* CH3CH(CH3)NCH* → CH3C(CH3)NCH* + H* on Ni/Si-terminated NiSi(111): rev-vdW-DF2 C-H bond length in the transition state (breaking bond) 1.67 Å, transition-state imaginary-mode wavenumber with immobile slab atoms, sign dropped 709 1/cm, net QTAIM charge on the adsorbate in the transition state -1.97 e, ZPE(TS) − ZPE(reactant state) -0.16 eV
* surface reaction CHCH(O)CHC_ads → CCHCH(C)O_ads + H_ads on single-crystal Ru(0001): rev-vdW-DF2 C-H bond length in the transition state (breaking bond) 1.61 Å, transition-state imaginary-mode wavenumber with immobile slab atoms, sign dropped 800 1/cm, net QTAIM charge on the adsorbate in the transition state -1.35 e, ZPE(TS) − ZPE(reactant state) -0.13 eV
* the reaction CH3CC* → CH2CC* + H* on Ni(111): rev-vdW-DF2 C-H bond length in the transition state (breaking bond) 1.58 Å, transition-state imaginary-mode wavenumber with immobile slab atoms, sign dropped 988 1/cm, net QTAIM charge on the adsorbate in the transition state -0.67 e, ZPE(TS) − ZPE(reactant state) -0.16 eV
* reaction Co(Cp)* → Co(cyclo[CCHCHCHCH])* + H* on Co/Si-terminated CoSi(100) precovered with 13.7 Si per nm², surface cell area 1.17 nm²: rev-vdW-DF2 (remark: the surface itself rearranges) C-H bond length in the transition state (breaking bond) 1.49 Å, transition-state imaginary-mode wavenumber with immobile slab atoms, sign dropped 1132 1/cm, net QTAIM charge on the adsorbate in the transition state -0.98 e, ZPE(TS) − ZPE(reactant state) -0.19 eV
* conversion of the ring species cyclo[C(CH2CH3)CH2CH2CH2CH2CH2]* to cyclo[C(CH2CH3)CH2CH2CH2CH2CH]* with release of H* onto Mo(110): rev-vdW-DF2 C-H bond length in the transition state (breaking bond) 1.49 Å, transition-state imaginary-mode wavenumber with immobile slab atoms, sign dropped 754 1/cm, net QTAIM charge on the adsorbate in the transition state -0.52 e, ZPE(TS) − ZPE(reactant state) -0.11 eV
* surface reaction CH3CH(CH3)OH_ads → CH3C(CH3)OH_ads + H_ads on single-crystal Cu(111): rev-vdW-DF2 (remark: the saddle is mainly another motion than the bond's breaking) C-H bond length in the transition state (breaking bond) 2.60 Å, transition-state imaginary-mode wavenumber with immobile slab atoms, sign dropped 28 1/cm, net QTAIM charge on the adsorbate in the transition state 0.05 e, ZPE(TS) − ZPE(reactant state) -0.20 eV
* HfN(100), Hf/N-terminated: cyclo[CH2CH2CH2CH2CH2]* → cyclo[CH2CH2CH2CH2CH]* + H*: rev-vdW-DF2 (remark: the program warned about an electronic state) C-H bond length in the transition state (breaking bond) 1.59 Å, transition-state imaginary-mode wavenumber with immobile slab atoms, sign dropped 1067 1/cm, net QTAIM charge on the adsorbate in the transition state -0.64 e, ZPE(TS) − ZPE(reactant state) -0.15 eV
* CH3CH* → CH3C* + H* on Al/Sc-terminated Al3Sc(111): rev-vdW-DF2 C-H bond length in the transition state (breaking bond) 1.71 Å, transition-state imaginary-mode wavenumber with immobile slab atoms, sign dropped 1026 1/cm, net QTAIM charge on the adsorbate in the transition state -1.91 e, ZPE(TS) − ZPE(reactant state) -0.17 eV
* CH3CHCH3* → CH3CCH3* + H* on N/Ti-terminated TiN(100): rev-vdW-DF2 C-H bond length in the transition state (breaking bond) 2.29 Å, transition-state imaginary-mode wavenumber with immobile slab atoms, sign dropped 290 1/cm, net QTAIM charge on the adsorbate in the transition state -0.78 e, ZPE(TS) − ZPE(reactant state) -0.20 eV
* reaction cyclo[CH2CHCHCHCHCH]* → C6H6* + H* on Si-terminated Mo3Si(110): rev-vdW-DF2 C-H bond length in the transition state (breaking bond) 1.54 Å, transition-state imaginary-mode wavenumber with immobile slab atoms, sign dropped 809 1/cm, net QTAIM charge on the adsorbate in the transition state -0.22 e, ZPE(TS) − ZPE(reactant state) -0.14 eV
* CH2CCH2* → CH2CCH* + H* on Al/Ir-terminated IrAl(110): rev-vdW-DF2 C-H bond length in the transition state (breaking bond) 1.33 Å, transition-state imaginary-mode wavenumber with immobile slab atoms, sign dropped 376 1/cm, net QTAIM charge on the adsorbate in the transition state -0.70 e, ZPE(TS) − ZPE(reactant state) -0.15 eV
* surface reaction CH3CH(CH2)OH_ads → CH2CH(CH2)OH_ads + H_ads on single-crystal Ir(111): rev-vdW-DF2 C-H bond length in the transition state (breaking bond) 1.46 Å, transition-state imaginary-mode wavenumber with immobile slab atoms, sign dropped 793 1/cm, net QTAIM charge on the adsorbate in the transition state -0.04 e, ZPE(TS) − ZPE(reactant state) -0.14 eV